First-principles data

* O3 adsorbed on the Ru (10-15) facet: detailed balance with unit sticking on optB88-vdW//rev-vdW-DF2 (remark: the same calculation in rev-vdW-DF2 missed its lab check on binding energies; some starts fell apart, so it may be short-lived) log10(k_des/s⁻¹) at 200 °C -27.0, log10(k_des/s⁻¹) at 300 °C -19.5, log10(k_des/s⁻¹) at 400 °C -14.3